Computed values

| Formula | Space group | Theory | Formation energy from the elements [eV per atom] |
|---|---|---|---|
| Bi2In2Y5 | #64 | r2SCAN+rVV10 | -0.86 |
| Sr5Bi3F | I4/mcm | r2SCAN+rVV10 | -1.67 |
| CeAgKCl6 | #163 | r2SCAN+rVV10 | -1.94 |
| Fr6IBr5 | #12 | r2SCAN+rVV10 | -1.89 |
| TlK2Cs3Br6 | #12 | r2SCAN+rVV10 | -1.81 |
| CuPt4Ba2Ge3 | #115 | r2SCAN meta-GGA | -0.72 |
| Rh5NiHf2 | #55 | r2SCAN meta-GGA | -0.73 |
| TbYGeBr2 | P3m1 | r2SCAN+rVV10 | -1.70 |
| C13H14N4OS | #4 | r2SCAN+rVV10 | -0.08 |
| Sc2MgInN | P4/mmm | r2SCAN meta-GGA | -1.06 |
| CoGd7I12 | #1 | r2SCAN+rVV10 | -1.39 |
| Ba2FeAs2O6 | C2/m | r2SCAN+U | -2.13 |
| CaAtF | #129 | r2SCAN+rVV10 | -2.94 |
| UPd2K2Te4 | #12 | r2SCAN+rVV10 | -0.90 |
| W3NpK2O12 | #166 | r2SCAN+U | -2.45 |
| ZnCeCsTe3 | #63 | r2SCAN+rVV10 | -1.31 |
| Tl3Ce2MnSe6 | C2/m | r2SCAN+rVV10 | -1.25 |
| CuSrS2 | #129 | r2SCAN meta-GGA | -1.30 |
| ZnPtPdFe | #119 | r2SCAN meta-GGA | -0.42 |
| ZnFe3Ti2 | #194 | r2SCAN meta-GGA | -0.17 |
| Pd2BiSe3 | #164 | r2SCAN meta-GGA | -0.34 |
| Au6Cu6Y | #71 | r2SCAN meta-GGA | -0.27 |
| Co2Na4Rb2O5 | #136 | r2SCAN+U | -1.40 |
| In7Mg5La | #44 | r2SCAN meta-GGA | -0.24 |
| Ni2NbP2 | #164 | r2SCAN meta-GGA | -0.76 |
| Ga3Pd12Mn | #123 | r2SCAN meta-GGA | -0.43 |
| C18H15FO | #7 | r2SCAN+rVV10 | -0.06 |
| Sn2PbCaS4 | #10 | r2SCAN+rVV10 | -0.97 |
| Mo4V5Nb2 | #2 | r2SCAN meta-GGA | -0.05 |
| Pb6O10B3F | #57 | r2SCAN meta-GGA | -1.89 |
| BiSc6Sb2Se3 | #12 | r2SCAN meta-GGA | -1.40 |
| CoLa3Sb | #221 | r2SCAN+rVV10 | -0.57 |